compound, symmetry, system, method, result
cubic CrRu2Si, "Fm-3m, no. 225", 99Ru Mössbauer effect, r2SCAN meta-GGA, Ru isomer shift relative to Ru metal -0.32 mm/s; quadrupolar coupling constant at the Ru nucleus -0.01 mm/s; electric field gradient Vzz at Ru -0.161 ×10²¹ V/m²; Ru-site field-gradient asymmetry parameter 0.26
orthorhombic PtPdRuTa, "Pmmm, no. 47", 99Ru Mössbauer effect, r2SCAN meta-GGA, Ru isomer shift relative to Ru metal -0.24 mm/s; quadrupolar coupling constant at the Ru nucleus -0.32 mm/s; electric field gradient Vzz at Ru -4.10 ×10²¹ V/m²; Ru-site field-gradient asymmetry parameter 0.53
hexagonal Sn3Pt2RuLa3, "P-62m, no. 189", 99Ru Mössbauer effect, r2SCAN meta-GGA, Ru isomer shift relative to Ru metal -0.47 mm/s; quadrupolar coupling constant at the Ru nucleus -0.07 mm/s; electric field gradient Vzz at Ru -0.93 ×10²¹ V/m²; Ru-site field-gradient asymmetry parameter 0.00
tetragonal OsRuSrP2, "I-4m2, no. 119", 99Ru Mössbauer effect, r2SCAN meta-GGA, Ru isomer shift relative to Ru metal -0.45 mm/s; quadrupolar coupling constant at the Ru nucleus 0.43 mm/s; electric field gradient Vzz at Ru 5.55 ×10²¹ V/m²; Ru-site field-gradient asymmetry parameter 0.00
orthorhombic RuFeY, "Imma, no. 74", 99Ru Mössbauer effect, r2SCAN meta-GGA, Ru isomer shift relative to Ru metal 0.10 mm/s; quadrupolar coupling constant at the Ru nucleus -0.49 mm/s; electric field gradient Vzz at Ru -6.39 ×10²¹ V/m²; Ru-site field-gradient asymmetry parameter 0.03
cubic Al2Ru3La5, "I2_13, no. 199", 99Ru Mössbauer effect, r2SCAN meta-GGA, Ru isomer shift relative to Ru metal 0.05 mm/s; quadrupolar coupling constant at the Ru nucleus -1.24 mm/s; electric field gradient Vzz at Ru -16.1 ×10²¹ V/m²; Ru-site field-gradient asymmetry parameter 0.78
tetragonal RuMnTiGe, "I-4m2, no. 119", 99Ru Mössbauer effect, r2SCAN meta-GGA, Ru isomer shift relative to Ru metal -0.33 mm/s; quadrupolar coupling constant at the Ru nucleus 0.35 mm/s; electric field gradient Vzz at Ru 4.54 ×10²¹ V/m²; Ru-site field-gradient asymmetry parameter 0.00
Sc2Ru2In, Immm, 99Ru Mössbauer spectrum, r2SCAN meta-GGA, Ru isomer shift relative to Ru metal 0.04 mm/s; quadrupolar coupling constant at the Ru nucleus -0.17 mm/s; electric field gradient Vzz at Ru -2.16 ×10²¹ V/m²; Ru-site field-gradient asymmetry parameter 0.09
RuW2Se4, P-1, 99Ru Mössbauer spectrum, r2SCAN meta-GGA, Ru isomer shift relative to Ru metal -0.42 mm/s; quadrupolar coupling constant at the Ru nucleus -0.26 mm/s; electric field gradient Vzz at Ru -3.41 ×10²¹ V/m²; Ru-site field-gradient asymmetry parameter 0.79
cubic AuRuSc2, "Fm-3m, no. 225", 99Ru Mössbauer effect, r2SCAN meta-GGA, Ru isomer shift relative to Ru metal -0.03 mm/s; quadrupolar coupling constant at the Ru nucleus 0.00 mm/s
rhombohedral RuSrF6, "R-3m, no. 166", 99Ru Mössbauer effect, r2SCAN meta-GGA, Ru isomer shift relative to Ru metal -0.31 mm/s; quadrupolar coupling constant at the Ru nucleus 1.93 mm/s; electric field gradient Vzz at Ru 25.0 ×10²¹ V/m²; Ru-site field-gradient asymmetry parameter 0.33
NdRu4B4, I41/acd, 99Ru Mössbauer spectrum, r2SCAN meta-GGA, Ru isomer shift relative to Ru metal -0.24 mm/s; quadrupolar coupling constant at the Ru nucleus -0.44 mm/s; electric field gradient Vzz at Ru -5.67 ×10²¹ V/m²; Ru-site field-gradient asymmetry parameter 0.82
tetragonal ZnRuZr6, "I4/mmm, no. 139", 99Ru Mössbauer effect, r2SCAN meta-GGA, Ru isomer shift relative to Ru metal 0.13 mm/s; quadrupolar coupling constant at the Ru nucleus -0.13 mm/s; electric field gradient Vzz at Ru -1.63 ×10²¹ V/m²; Ru-site field-gradient asymmetry parameter 0.00
Fe2RuRh9, P4/mmm, 99Ru Mössbauer spectrum, r2SCAN meta-GGA, Ru isomer shift relative to Ru metal -0.08 mm/s; quadrupolar coupling constant at the Ru nucleus -0.06 mm/s; electric field gradient Vzz at Ru -0.74 ×10²¹ V/m²; Ru-site field-gradient asymmetry parameter 0.00
tetragonal RhRuLa2B2N2, "P-4m2, no. 115", 99Ru Mössbauer effect, r2SCAN meta-GGA, Ru isomer shift relative to Ru metal -0.08 mm/s; quadrupolar coupling constant at the Ru nucleus 0.98 mm/s; electric field gradient Vzz at Ru 12.6 ×10²¹ V/m²; Ru-site field-gradient asymmetry parameter 0.00
monoclinic Ag5Ru2La4, "P2/m, no. 10", 99Ru Mössbauer effect, r2SCAN meta-GGA, Ru isomer shift relative to Ru metal 0.12 mm/s; quadrupolar coupling constant at the Ru nucleus -0.52 mm/s; electric field gradient Vzz at Ru -6.75 ×10²¹ V/m²; Ru-site field-gradient asymmetry parameter 0.13
Y10RuAl3, P63/mmc, 99Ru Mössbauer spectrum, r2SCAN meta-GGA, Ru isomer shift relative to Ru metal 0.34 mm/s; quadrupolar coupling constant at the Ru nucleus 0.84 mm/s; electric field gradient Vzz at Ru 10.9 ×10²¹ V/m²; Ru-site field-gradient asymmetry parameter 0.00
orthorhombic RuCoMg2As2, "Ibam, no. 72", 99Ru Mössbauer effect, r2SCAN meta-GGA, Ru isomer shift relative to Ru metal -0.55 mm/s; quadrupolar coupling constant at the Ru nucleus -0.20 mm/s; electric field gradient Vzz at Ru -2.61 ×10²¹ V/m²; Ru-site field-gradient asymmetry parameter 0.53
orthorhombic RuNb4Ti4, "Fmmm, no. 69", 99Ru Mössbauer effect, r2SCAN meta-GGA, Ru isomer shift relative to Ru metal 0.13 mm/s; quadrupolar coupling constant at the Ru nucleus 0.20 mm/s; electric field gradient Vzz at Ru 2.62 ×10²¹ V/m²; Ru-site field-gradient asymmetry parameter 0.55
RuIrGaGe, F-43m, 99Ru Mössbauer spectrum, r2SCAN meta-GGA, Ru isomer shift relative to Ru metal -0.70 mm/s; quadrupolar coupling constant at the Ru nucleus 0.00 mm/s
CrCoRuSi, F-43m, 99Ru Mössbauer spectrum, r2SCAN meta-GGA, Ru isomer shift relative to Ru metal -0.14 mm/s; quadrupolar coupling constant at the Ru nucleus 0.00 mm/s
orthorhombic Pt3Ru2V3, "Immm, no. 71", 99Ru Mössbauer effect, r2SCAN meta-GGA, Ru isomer shift relative to Ru metal -0.03 mm/s; quadrupolar coupling constant at the Ru nucleus -0.10 mm/s; electric field gradient Vzz at Ru -1.33 ×10²¹ V/m²; Ru-site field-gradient asymmetry parameter 0.10
triclinic RuKH2Cl8, "P-1, no. 2", 99Ru Mössbauer effect, r²SCAN+rVV10, Ru isomer shift relative to Ru metal -0.15 mm/s; quadrupolar coupling constant at the Ru nucleus -0.25 mm/s; electric field gradient Vzz at Ru -3.25 ×10²¹ V/m²; Ru-site field-gradient asymmetry parameter 0.66
orthorhombic RuMoNb3, "Cmcm, no. 63", 99Ru Mössbauer effect, r2SCAN meta-GGA, Ru isomer shift relative to Ru metal 0.08 mm/s; quadrupolar coupling constant at the Ru nucleus 0.12 mm/s; electric field gradient Vzz at Ru 1.52 ×10²¹ V/m²; Ru-site field-gradient asymmetry parameter 0.83